When LaPd2 (space group P6/mmm) (-1% biaxial strain in the (0001) plane) is calculated with PBE, the electronic DOS in a window of about ±0.2 eV centered on the Fermi energy is 0.614 states/eV per atom, the mean magnitude of the group velocity on the Fermi surface is 4.258 10⁵ m/s and the mean in-plane stress σ_∥ (positive = tensile) is -1.954 GPa.
When Pb5SnSi2 (space group No. 156) (at a pressure of 6 GPa) is calculated with PBE, the electronic DOS in a window of about ±0.2 eV centered on the Fermi energy is 0.233 states/eV per atom.